First-principles data

ZrScAg8 (space group P4/m, tetragonal) was studied in HSE06, where its lowest zone-centre optic mode frequency (negative when imaginary) equals 80.48 cm⁻¹.
Al2NP (space group P-4m2, tetragonal) was studied in HSE06, where its lowest zone-centre optic mode frequency (negative when imaginary) equals 122.8 cm⁻¹.
Within r2SCAN, CaMg2Zn3 (space group P4/mmm, tetragonal) is found to have a lowest zone-centre optic mode frequency (negative when imaginary) of 88.78 cm⁻¹.
Ga3B4P7 (space group R3m) was studied in PBEsol, where its lowest zone-centre optic mode frequency (negative when imaginary) equals 58.27 cm⁻¹.
Within PBEsol, strontium triarsenide (SrAs3) (space group C2/m, monoclinic) (lattice parameters set to SrP3 values) is found to have a lowest zone-centre optic mode frequency (negative when imaginary) of 50.33 cm⁻¹.
Within r2SCAN, ordered Ge0.4375Si0.5625 (space group R3m, rhombohedral) is found to have a lowest zone-centre optic mode frequency (negative when imaginary) of 41.58 cm⁻¹, a mean phonon thermal conductivity κph at a temperature of 300 K of 42.86 W m⁻¹ K⁻¹, a κph(300 K) perpendicular to the c axis of 51.12 W m⁻¹ K⁻¹, a lattice contribution to the c-axis thermal conductivity at 300 K of 26.33 W m⁻¹ K⁻¹ and an orientation-averaged phonon thermal conductivity at 300 K for isotopically pure material of 48.81 W m⁻¹ K⁻¹.
Within r2SCAN, BaCdOSe (space group P63mc, hexagonal) is found to have a lowest zone-centre optic mode frequency (negative when imaginary) of 41.97 cm⁻¹, a mean phonon thermal conductivity κph at a temperature of 300 K of 3.258 W m⁻¹ K⁻¹, a κph(300 K) perpendicular to the c axis of 3.727 W m⁻¹ K⁻¹, a lattice contribution to the c-axis thermal conductivity at 300 K of 2.319 W m⁻¹ K⁻¹ and an orientation-averaged phonon thermal conductivity at 300 K for isotopically pure material of 3.296 W m⁻¹ K⁻¹.
Ti3Mg5 (space group Pmmm, orthorhombic) was studied in r2SCAN, where its lowest zone-centre optic mode frequency (negative when imaginary) equals 144.9 cm⁻¹.
Within PET-OMAD-S (machine-learned potential), MgLaCu2 (space group Fm-3m, cubic) ((111) biaxial strain, ε = +1.2%) is found to have a lowest zone-centre optic mode frequency (negative when imaginary) of 59.78 cm⁻¹.
Within LDA, In2CdF4 (space group I4/mmm) (+2.4% biaxial strain in the (001) plane) is found to have a lowest zone-centre optic mode frequency (negative when imaginary) of 61.04 cm⁻¹.
Within MACE-MPA-0 (machine-learned potential), In4Al2P3Sb3 (space group P3m1) (-0.8% uniaxial strain along [11-20]) is found to have a lowest zone-centre optic mode frequency (negative when imaginary) of 25.64 cm⁻¹.
MgHgZn2S4 (space group R3m, rhombohedral) ((0001) biaxial strain, ε = +1.2%) was studied in r2SCAN, where its lowest zone-centre optic mode frequency (negative when imaginary) equals 29.85 cm⁻¹.